{"formula": "single W adatom on Ta(110) with Pt in a quarter of its top layer", "xc": "transition-state theory on PBEsol with r2SCAN+rVV10's prefactor", "remark": "not checked against measurements; the added element's arrangement is assumed", "rate per path of hopping in the easiest direction (25 °C) [s⁻¹]": 2.3e-16, "rate per path of hopping in the easiest direction (100 °C) [s⁻¹]": 1.1e-10, "rate per path of hopping in the easiest direction (250 °C) [s⁻¹]": 0.00033, "rate per path of hopping in the easiest direction (400 °C) [s⁻¹]": 1.3}
{"formula": "a single Na adatom on Al(100)", "xc": "transition-state theory on RPBE with r2SCAN+rVV10's prefactor", "remark": "the same calculation in r2SCAN+rVV10 missed its lab check on barriers; only a scale, as the barrier is under 3 kT", "rate per path of hopping in the easiest direction (250 °C) [s⁻¹]": 1.2e+11, "rate per path of hopping in the easiest direction (400 °C) [s⁻¹]": 2.4e+11}
{"formula": "adsorbed W monomer on a pseudomorphic Ta double layer on Mo(110)", "xc": "transition-state theory on RPBE with r2SCAN+rVV10's prefactor", "remark": "not checked against measurements; the added element's arrangement is assumed", "rate per path of hopping in the easiest direction (25 °C) [s⁻¹]": 44, "rate per path of hopping in the easiest direction (100 °C) [s⁻¹]": 6000, "rate per path of hopping in the easiest direction (250 °C) [s⁻¹]": 1.6e+06, "rate per path of hopping in the easiest direction (400 °C) [s⁻¹]": 3.7e+07}
{"formula": "single Co adatom on monolayer h-BN under 3% of biaxial tension", "xc": "transition-state theory on r2SCAN+rVV10", "remark": "this method missed its lab check on barriers", "rate per path of hopping in the easiest direction (25 °C) [s⁻¹]": 9.2e+09, "rate per path of hopping in the easiest direction (100 °C) [s⁻¹]": 3e+10, "rate per path of hopping in the easiest direction (250 °C) [s⁻¹]": 1.2e+11}